[r²SCAN] monoclinic MgIrP (#14): reflectivity (450 nm) = 42 %, reflectivity (550 nm) = 43 %, reflectivity (633 nm) = 46 %, reflectivity (650 nm) = 46 %
[r²SCAN] cubic YMgRhCu (#216): reflectivity (450 nm) = 46 %, reflectivity (550 nm) = 51 %, reflectivity (633 nm) = 59 %, reflectivity (650 nm) = 62 %
[r²SCAN] monoclinic Y3Ag2Zn4 (#12): reflectivity (450 nm) = 39 %, reflectivity (550 nm) = 64 %, reflectivity (633 nm) = 71 %, reflectivity (650 nm) = 72 %
[r²SCAN] rhombohedral Mn2RhN (#166): reflectivity (450 nm) = 51 %, reflectivity (550 nm) = 54 %, reflectivity (633 nm) = 59 %, reflectivity (650 nm) = 60 %
[r²SCAN] Sc6MgNi2 (Immm): reflectivity (450 nm) = 50 %, reflectivity (550 nm) = 51 %, reflectivity (633 nm) = 54 %, reflectivity (650 nm) = 54 %
[r²SCAN] orthorhombic TaWB3 (#63): reflectivity (450 nm) = 59 %, reflectivity (550 nm) = 68 %, reflectivity (633 nm) = 69 %, reflectivity (650 nm) = 69 %
[r²SCAN] SrPtP (P-6m2): reflectivity (450 nm) = 45 %, reflectivity (550 nm) = 57 %, reflectivity (633 nm) = 59 %, reflectivity (650 nm) = 59 %
[r²SCAN] YMn4Ga4Al4 (I4/mmm): reflectivity (450 nm) = 48 %, reflectivity (550 nm) = 47 %, reflectivity (633 nm) = 48 %, reflectivity (650 nm) = 49 %
[r²SCAN+rVV10] monoclinic La6SbP2S3 (#12): reflectivity (450 nm) = 28 %, reflectivity (550 nm) = 26 %, reflectivity (633 nm) = 19 %, reflectivity (650 nm) = 18 %
[r²SCAN] cubic calcium dodecaboride (#225): reflectivity (450 nm) = 35 %, reflectivity (550 nm) = 35 %, reflectivity (633 nm) = 38 %, reflectivity (650 nm) = 39 %
[r²SCAN+rVV10] triclinic C20H20F6O4PS12 (#2): reflectivity (450 nm) = 13 %, reflectivity (550 nm) = 11 %, reflectivity (633 nm) = 9 %, reflectivity (650 nm) = 8 %
[r²SCAN+rVV10] monoclinic Ba3Zn2Sb4 (#12): reflectivity (450 nm) = 43 %, reflectivity (550 nm) = 44 %, reflectivity (633 nm) = 41 %, reflectivity (650 nm) = 40 %